Calculated properties

crystal  space group  theory  colour parameter L*  a* value  color parameter b*  CIELAB chroma
Sc₂Zn₂In  Cmmm  DFT-r2SCAN  74  2  4  5